B2 AlRh, Zn incorporated on the Al sublattice (Zn_{Al}), 1 in 16; AM05 (remark: doubtful); mean density of states in a window of roughly ±0.4 eV centred on EF: 0.257 states/eV per atom
hexagonal NaPt₃B [P6/mmm]; LAK; mean density of states in a window of roughly ±0.4 eV centred on EF: 0.266 states/eV per atom
CuPt-ordered In2AsSb [R3m], Si substituting for Sb, 1 in 7; PBEsol; mean density of states in a window of roughly ±0.4 eV centred on EF: 0.141 states/eV per atom
ZrSnTe₄, neutral Te-site vacancy (V_{Te}) (next to 1 Sn and 2 Zr) in a sheet, 36-atom cell; PBE; mean density of states in a window of roughly ±0.4 eV centred on EF: 0.347 states/eV per atom
tetragonal IrCoNiAl₃ [P4mm], neutral Co-site vacancy (V_{Co}), 24-atom cell; r2SCAN; mean density of states in a window of roughly ±0.4 eV centred on EF: 0.324 states/eV per atom; DOS spin polarization near EF: 3.30 %; net magnetic moment of the simulation cell (spin only): 2.077 Bohr magnetons; highest spin magnetic moment among all atomic sites: 0.703 Bohr magnetons
monoclinic CuCrBr₄ [P2/m], Se incorporated on the Br sublattice (Se_{Br}) (next to 1 Cr and 2 Cu), 1 in 16; rVV10; mean density of states in a window of roughly ±0.4 eV centred on EF: 0.478 states/eV per atom; DOS spin polarization near EF: 63.61 %; net magnetic moment of the simulation cell (spin only): 11 Bohr magnetons; highest spin magnetic moment among all atomic sites: 2.868 Bohr magnetons
rhombohedral Th₂Sn₃Bi₃ [R-3m], Pb incorporated on the Sn sublattice (Pb_{Sn}), 1 in 12; PBEsol; mean density of states in a window of roughly ±0.4 eV centred on EF: 0.586 states/eV per atom
hafnium indium carbide MAX phase [P6₃/mmc], neutral antisite Hf on the In sublattice (Hf_{In}), 32-atom cell; PBE; mean density of states in a window of roughly ±0.4 eV centred on EF: 0.415 states/eV per atom
hexagonal SrCuP [P6₃/mmc]; r2SCAN+D3(BJ)-ATM; mean density of states in a window of roughly ±0.4 eV centred on EF: 0.098 states/eV per atom
Pt5HgP [P4/mmm]; r2SCAN+SOC; mean density of states in a window of roughly ±0.4 eV centred on EF: 0.447 states/eV per atom
monoclinic Sn₄Bi₂Se₇ [C2/m], Sb incorporated on the Sn sublattice (Sb_{Sn}) (site 2 of 2), 25% Sb; LDA (VWN) (remark: doubtful); mean density of states in a window of roughly ±0.4 eV centred on EF: 0.253 states/eV per atom
cubic Te₃Se₅ [Pm-3m]; PBE; mean density of states in a window of roughly ±0.4 eV centred on EF: 0.546 states/eV per atom